| formula | symmetry | method | result |
|---|---|---|---|
| Mg₅HgO₆ | No. 10 | DFT (PBEsol) | transverse speed of sound in a polycrystal 3.747 km/s; elastic Debye temperature 571.7 K |
| RhCu₂Al | No. 216 | DFT (PBEsol) | formation energy -0.4 eV/atom |